A surface W atom (bonded to 2 O and 10 W, and to C of the adsorbate; 1.1 Å below the adsorbate-free surface's top heavy atom) beside the adsorbed product of the step InMe3 → InMe2* + Me* on W(110) with one threefold-site O atom per two top-layer W atoms (2×1 periodicity) (coverage 0.88 per nm²) was studied in r2SCAN+rVV10 (remark: the product may have lower forms), where its minimum W–O bond length equals 2.05 Å, its largest bonded W–O distance equals 2.11 Å, its min. W-W bond distance equals 2.64 Å, its largest bonded W–W distance equals 3.17 Å and its distance from surface W to the bonded C atom of the adsorbate equals 2.47 Å. A surface O atom (bonded to H and Hf, and to Mo of the adsorbate; 0.1 Å below the adsorbate-free surface's top heavy atom; one of 2 alike) beside intact adsorbed Mo(NMe2)4 on amorphous HfO2 with 6.7 OH per nm² (coverage 0.84 per nm²) was studied in r2SCAN+rVV10 (remark: one small patch, and a learned potential made the glass; a lower magnetic state wasn't used; at best metastable, as a reacted form is lower), where its d_O-H equals 0.96 Å, its d_O-Hf equals 2.09 Å and its distance from surface O to the bonded Mo atom of the adsorbate equals 2.19 Å.